Calculated properties

Q: What does HSE06 give for a substitutional indium impurity at the zinc site neighboring a vacancy on the oxygen sublattice in wurtzite ZnO (P6_3mc) (total magnetization (μB): 1 for q = +2, 0 for q = +1) (remark: one charge is never the lowest (negative U); the pair isn't bound at some charges)?
A: The mass-weighted atomic displacement between the relaxed +2 and +1 charge states is 4.86 amu^½ Å and the maximum ionic displacement between the +2 and +1 charge states is 0.30 Å.

Task: estimate the PBEsol result for the band of the torsion of OH bonded to Hf (mixed with the motion of the slab's own bonds; one mode per cell) at the reacting site before the step O-H* + Si2Cl6 → O-Si(SiCl3)Cl2* + HCl (SiCl3 = trichlorosilyl) on hydroxylated monoclinic HfO2(-111), with 2.3 terminal OH and 2.3 bridging OH per nm² (1.3 nm² cell) (remark: not checked against measurements; less sure, as it couples to atoms that were held; rough, from few k-points).
Answer: infrared intensity per cell, sum of the two in-plane polarizations 200 km/mol

Task: estimate the r2SCAN+rVV10 result for planar-constrained hexagonal h-GaN with 8.33% of the cations replaced by Sr and 8.33% by Ge (σ = 0, single SQS configuration, Ga40Sr4Ge4N48) (remark: not checked against measurements).
Answer: energy above the wurtzite phase 455.1 meV per formula unit

Task: estimate the transition-state theory on r2SCAN+rVV10 result for the etch step (*O)2SiCl2 + HCl(g) → (*O)SiCl3 + *OH (HCl breaking the Si-O back bond; once the site has reacted with 1 HCl) on α-cristobalite SiO2(101) surface with 4.9 single silanols/nm² (periodic slab with a lateral area of 1.63 nm²) (remark: this method missed its lab check on barriers).
Answer: common logarithm of the rate in s⁻¹ per empty site for crossing the barrier from the gas at 1 Torr and 25 °C -22.0, common logarithm of the rate in s⁻¹ per empty site for crossing the barrier from the gas at 1 Torr and 250 °C -11.7, common logarithm of the rate in s⁻¹ per empty site for crossing the barrier from the gas at 1 Torr and 600 °C -6.2, decadic logarithm of the barrier-crossing rate constant in s⁻¹ from the adsorbed state at 25 °C -18.8, decadic logarithm of the barrier-crossing rate constant in s⁻¹ from the adsorbed state at 250 °C -5.6 and decadic logarithm of the barrier-crossing rate constant in s⁻¹ from the adsorbed state at 600 °C 1.4

Task: estimate the DD-PBE0 on HSE06 geometries result for a substitutional calcium impurity at the aluminum site neighboring a substitutional silicon impurity at the aluminum site in α-Al2O3 (R-3c) (charge +2, spin 1, about C1 symmetry, nucleus: Ca with 6 O at 2.07 to 2.35 Å, part of the defect, 4.13 Å from the atom with the most spin) (remark: the isotropic part lacks core polarization).
Answer: A_iso(⁴³Ca) -12.6 MHz and anisotropic ⁴³Ca hyperfine constant b (A∥ = a + 2b) -1.62 MHz

Task: estimate the HSE06 result for the cobalt interstitial in rhombohedral LaAlO3 (Δμi = 0 for all elements, relative to the elemental phases) (remark: a lower state may be missing; a hybrid suits this metal reservoir poorly; not checked against measurements).
Answer: formation energy with the Fermi level at midgap 3.81 eV, ground-state defect charge for EF − EV = Eg/2 1 e, E_f(q = +3, EF = E_VBM) -1.91 eV, E_f(q = +2, EF = E_VBM) -1.10 eV, E_f(q = +1, EF = E_VBM) 1.07 eV and E_f(q = 0, EF = E_VBM) 5.30 eV

Q: What does PBEsol on HSE06 geometries give for vanadium (V, which isn't a vacancy) on Si's site next to a vacancy of C in 4H-SiC (P63mc) (4H polytype, charge +2, spin 1/2, on the hexagonal site of C and the quasi-cubic site of Si, about Cs symmetry, nucleus: Si with 4 C at 1.88 to 1.90 Å, 3.23 Å from the atom with the most spin, mean of 2 alike)?
A: The Voronoi spin population of the atom is 0.006 electrons.

Task: estimate the r2SCAN+rVV10 result for a surface Co atom (bonded to 9 Co, and to C of the adsorbate; 0.1 Å above the adsorbate-free surface's top heavy atom; one of 5 alike) beside the adsorbed product of the step ZnEt* → Zn* + Et* (earlier: ZnEt2 dissociates at its bond to Et) on clean Co(0001) surface (adsorbate coverage of 1.19 per nm²) (remark: the product may have lower forms).
Answer: minimum bond distance r_min(Co–Co) 2.43 Å, largest bond length d(Co–Co) 2.51 Å and Co(surface)-C(adsorbate) bond distance 2.20 Å

Q: What does HSE06 give for a substitutional cobalt impurity at the zirconium site in monoclinic ZrO2 (charge +1, spin 2, about C1 symmetry, nucleus: O with 1 Co at 2.08 Å and 3 Zr at 2.11 to 2.23 Å, 2.08 Å from the atom with the most spin) (remark: a lower, rearranged state exists; the ground state is unsure)?
A: The principal component of A(¹⁷O) with the smallest absolute value is -10.7 MHz, the intermediate-magnitude principal value of the ¹⁷O hyperfine tensor is -11.7 MHz, the largest-magnitude principal value of the ¹⁷O hyperfine tensor is -24.6 MHz and the core contribution to the ¹⁷O Fermi contact term is 3.37 MHz.

Task: estimate the r²SCAN result for Ru on Si's site at the 90° Shockley partial in Si (Fd-3m) (Burgers vector 1/6⟨112⟩, line along ⟨110⟩, glide plane (111), core structure: glide set, with the single-period reconstruction, one defect per 15.4 Å of line) (remark: this method missed its lab check).
Answer: defect–dislocation binding energy at EF = EV + 0.08 eV, positive for attraction 0.61 eV and defect–dislocation binding energy at EF = EV + 0.59 eV, positive for attraction 0.86 eV

Q: What does r2SCAN+rVV10 give for tetragonal (P42/nmc) ZrO2 with N on 3.12% of the anion sites and H on 3.12% of the anion sites (stress-free, Zr32O60N2H2 cell) (remark: this method missed its lab check)?
A: The total energy relative to the ferroelectric orthorhombic phase (Pca21) is 19.0 meV per formula unit.

Task: estimate the HSE06 on r2SCAN geometries result for Ga2O3 (R-3c) (corundum-type structure, in tension along [10-10], other stresses relaxed) (remark: the same calculation in r2SCAN missed its lab check).
Answer: theoretical tensile strength (estimated at the strain of the r2SCAN stress peak) 16.1 GPa

Task: estimate the r²SCAN result for an O atom (bonded to 4 In; 3.90 Å from the defect) at an O vacancy holding one H (charge +1; as H on metal; the missing O was bonded to 3 In; nearest metals In at 2.1 Å, In at 2.2 Å, In at 2.5 Å, Zn at 3.1 Å and Zn at 3.1 Å) in a-InZnO (In:Zn = 2:1) (remark: such values missed their lab check; a learned potential made the glass; the sign means little, as η is near 1).
Answer: ¹⁷O NMR quadrupolar coupling parameter C_Q 1.99 MHz and ηQ 0.93

Task: estimate the PBEsol + non-self-consistent spin-orbit coupling on rescaled r2SCAN geometries result for a freestanding 0.44 nm thick membrane with (110) surface orientation, made of Os2Al3 (I4/mmm) (number of atomic layers: 2, T: 300 K, transport axis: [1-10]) (remark: not checked against measurements).
Answer: ballistic electrical conductance per unit width with a rigid -0.2 eV shift of the Fermi level 3.15 G₀/nm, ballistic electrical conductance per unit width with a rigid -0.1 eV shift of the Fermi level 3.15 G₀/nm, ballistic electrical conductance per unit width with a rigid +0.1 eV shift of the Fermi level 1.79 G₀/nm and ballistic electrical conductance per unit width with a rigid +0.2 eV shift of the Fermi level 1.93 G₀/nm

Q: What does PBEsol on r2SCAN geometries give for La migration by the vacancy mechanism in TaSi2 (P6222) (on Si's site, paired with a vacancy of Si) (remark: not checked against measurements; activation energies built on it missed their lab check)?
A: The migration energy along [001] is 2.93 eV, the upper bound on the 3D migration barrier is 3.41 eV and the highest transition-state energy among the impurity hops, referenced to the ground-state impurity–vacancy complex is 2.87 eV.

Q: What does rev-vdW-DF2 give for Mo(C6H6)2 adsorbed on Si-terminated tetragonal MoSi2(112) precovered with 3.6 N(CH3)2 per nm² (1.65 nm² cell) (remark: this method missed its lab check on clean surfaces)?
A: The adsorption energy (negative values indicate binding) is -0.71 eV and the E_ads − E_ads(clean surface), positive if weaker is 0.33 eV.